PBE gives monoclinic Co₂InSb in P2₁, No. 4 a density of 8.801 g/cc, an average nearest-neighbour interatomic distance of 2.483 Å, a unit-cell edge length a of 5.076 Å, a unit-cell parameter b of 5.021 Å, a lattice parameter c of 5.326 Å and a β (conventional cell) of 99.82 °.
In experiments on NiTe2 (P-3m1), the density is 7.65 g/cm³ (CdI2 type, powder, pycnometric density, pycnometry) and a = 3.855 Å (CdI2 type). rev-vdW-DF2 predicts that CdI2-type NiTe₂ has a density of 7.676 g/cc, an average nearest-neighbour interatomic distance of 2.592 Å, a unit-cell edge length a of 3.867 Å, a lattice parameter c of 5.244 Å and a mean bond length between the Ni site and its 6 nearest neighbours of 2.592 Å.
In experiments on CsSnI3 (Pm-3m), a = 6.219 Å (α, cubic perovskite, high-temperature phase, stable above 426 K). PBEsol predicts that cubic perovskite CsSnI₃ has a density of 4.582 g/cc, an average nearest-neighbour interatomic distance of 3.313 Å, a unit-cell edge length a of 6.119 Å and a mean bond length between the Sn site and its 6 nearest neighbours of 3.060 Å.
In the lab, unstrained KNbO3 (cubic perovskite, Pm-3m) shows a density of 4.634 g/cm³ (calculated from crystal structure). PBEsol gives cubic KNbO₃ in Pm3̄m, No. 221 (-2% biaxial strain in the (001) plane) a density of 4.875 g/cc, an average nearest-neighbour interatomic distance of 2.126 Å, a shortest Nb nearest-neighbour distance of 1.953 Å, a maximum distance from Nb to its first-shell neighbors of 2.009 Å and a lattice strain perpendicular to the (001) planes of 0.782 %.
In experiments on Si (P63/mmc), a = 3.8, c = 6.28 Å (Si(IV), hexagonal hP4, 293 K, metastable phase). In experiments on Si (Fd-3m), the density is 2329 kg/m³ (293 K). PBE predicts that lonsdaleite Si has a density of 2.284 g/cc, an average nearest-neighbour interatomic distance of 2.363 Å, a unit-cell edge length a of 3.850 Å, a lattice parameter c of 6.363 Å and a smallest separation between any silicon atom and another atom of 2.363 Å.
In the lab, Ti (P63/mmc) shows a density of 4.507 g/cm³ (hcp, 293 K) and a = 2.95, c = 4.72 Å. r2SCAN predicts that α-Ti has a density of 4.582 g/cc, an average nearest-neighbour interatomic distance of 2.874 Å, a unit-cell edge length a of 2.938 Å, a lattice parameter c of 4.640 Å and a mean bond length between the Ti site and its 12 nearest neighbours of 2.906 Å.
PBE gives PbMg3Se2Te2 in R3m a density of 5.561 g/cc, an average nearest-neighbour interatomic distance of 2.890 Å, a unit-cell edge length a of 4.161 Å, a lattice parameter c of 41.43 Å and a mean bond length between the Mg site and its 6 nearest neighbours of 2.898 Å.
LDA predicts that Na2SeO in P63mc has a density of 3.355 g/cc, an average nearest-neighbour interatomic distance of 2.246 Å, a unit-cell edge length a of 4.159 Å, a lattice parameter c of 9.315 Å and an average first-shell bond length around the Na site of 2.763 Å.
PBEsol gives monoclinic MgZn₄CdTe₆ in C2, No. 5 a density of 5.399 g/cc, an average nearest-neighbour interatomic distance of 2.656 Å, a unit-cell edge length a of 13.87 Å, a unit-cell parameter b of 6.228 Å, a lattice parameter c of 8.735 Å and a β (conventional cell) of 108.4 °.
PBE predicts that rhombohedral Y₃LaO₆ in R3, No. 146 has a density of 5.424 g/cc, an average nearest-neighbour interatomic distance of 2.257 Å, a unit-cell edge length a of 5.903 Å, a lattice parameter c of 15.27 Å and a mean bond length between the La site and its 6 nearest neighbours of 2.472 Å.
As measured, InSe (rhombohedral, R3m) has a density of 5.59 g/cm³. PBE+D3(BJ) gives monoclinic InSe a density of 6.211 g/cc, an average nearest-neighbour interatomic distance of 2.689 Å, a unit-cell edge length a of 11.89 Å, a unit-cell parameter b of 4.140 Å, a lattice parameter c of 4.503 Å and a β (conventional cell) of 110.8 °.
PBE gives cubic MgZnIn₄O₈ in F4̄3m, No. 216 a density of 6.102 g/cc, an average nearest-neighbour interatomic distance of 2.095 Å, a unit-cell edge length a of 9.032 Å and a mean bond length between the Mg site and its 4 nearest neighbours of 2.051 Å.